Calculated properties

1. Ga for Si in plane 3 (site 1, with 4 Si as neighbours) at a contact of amorphous Ti0.50Si0.50 on Si, sample 17: r2SCAN volume added by the dopant -0.212 Å³, energy left once the dopant is taken out 0.00072 eV, volume change left once the dopant is taken out, in size 0.31 Å³
2. in-film In-on-Si substitution with 8 Ti and 2 Si neighbours at the a-Ti0.50Si0.50-on-Si contact (site 22, wide sample 4): r2SCAN volume added by the dopant 5.95 Å³, energy left once the dopant is taken out 0.00058 eV, volume change left once the dopant is taken out, in size 0.56 Å³